DFT results

At the HSE06 ΔSCF on r²SCAN+rVV10 geometries level, an F atom (bonded to 2 Hf of the surface; one of 2 alike) of reacted XeF2 (split into Xe (on Hf) and 2 × F (on Hf)) on bare monoclinic HfO2(001) (coverage 0.95 per nm²) (remark: its lab check passed, but had no case like this; the surface is metastable, as it has a lower form; other products may be lower) shows an E$_B$(F 1s) (adsorbate-free surface E$_{vac}$ = 0, calibrated to one experimental line) of 690.28 eV.